CuTcO4 (Cmcm); r2SCAN meta-GGA; bulk modulus: 43 GPa
HfPt5Zn2 (I4/mmm); r2SCAN meta-GGA; interband ε2 (0.5 eV): 23; interband ε2 (0.75 eV): 31; interband ε2 (1 eV): 29; interband ε2 (1.25 eV): 21; interband ε2 (1.5 eV): 17; interband ε2 (2 eV): 21
Rb2AuI5 (I4mm); r2SCAN+rVV10; electron density of states mass: 0.63 m_e; effective density of conduction states at 300 K: 1.3e+19 per cm³; distance to the next conduction band: 2.55 eV; hole mass: 0.26 m_e; hole density of states mass: 1.5 m_e; effective density of valence states at 300 K: 4.4e+19 per cm³
Sr2IF3 (C2/m); r2SCAN shifted to the HSE06 gap+SOC; refractive index at 589 nm (at 13° from c): 1.72; refractive index at 589 nm (at 35° from a): 1.75; refractive index at 589 nm (along b): 1.78
Y3Pd12Sn (P4/mmm); r2SCAN meta-GGA; resistivity times mean free path along worst axis: 35.5 ×10⁻¹⁶ Ω m²
pyroxene SrCoGe2O6; HSE06 hybrid DFT; calculated least direct gap: 3.55 eV
HfP2S7 (Fddd); r2SCAN+rVV10; volume: 24 Å³ per atom
Sc2HfNi9 (P63/mmc); r2SCAN meta-GGA; electrons per atom (filled shells, Sc 3d): 2.0; band centre from the Fermi level (filled shells, Sc 3d): -2.40 eV; electrons per atom (filled shells, Hf 5d): 3.0; band centre from the Fermi level (filled shells, Hf 5d): -2.82 eV; electrons per atom (filled shells, Ni 3d): 8.8; band centre from the Fermi level (filled shells, Ni 3d): -2.11 eV